Simulation summary

When an O atom (bonded to 3 Ga; 1.96 Å from the defect) at interstitial H (charge +1; as a hydroxyl; nearest metals Ga at 2.4 Å, Ga at 2.7 Å, In at 2.8 Å, Ga at 3.1 Å and Ga at 3.4 Å) in amorphous In-Ga-Zn oxide (In:Ga:Zn = 3:2:1) is calculated with LAK on r2SCAN geometries (remark: such values missed their lab check; a learned potential made the glass), the oxygen-17 quadrupolar coupling C_Q is 2.95 MHz. When the nitrogen-on-oxygen substitutional defect in InGaZnO₄ (amorphous, low density, 4.75 g/cm³) (oxygen position formerly bound to one zinc (2.06 Å) and two indium atoms (2.07, 2.09 Å)) is calculated with DD-PBE0 (remark: a learned potential made the glass; not checked against measurements, and a related check on crystals missed; a single hole may be bound too weakly; one site in one model), the transition level ε(+1/0) measured down from the CBM is 1.79 eV, the transition level ε(0/-1) measured down from the CBM is 1.20 eV, the transition level ε(+1/0) measured from the VBM is 1.99 eV and the transition level ε(0/-1) measured from the VBM is 2.58 eV.